{"compound": "monolayer SnSe contacted by W(100)", "method": "r²SCAN+rVV10 with HSE06 band edges", "remark": "the sheet didn't stay whole; this method failed a lab check: a barrier's change between two contacts, against spectra", "electron barrier [eV]": 0.779, "hole barrier [eV]": 0.767}
{"compound": "rocksalt YO", "method": "DFT (r2SCAN)", "net magnetic moment [μB per atom]": 0.00}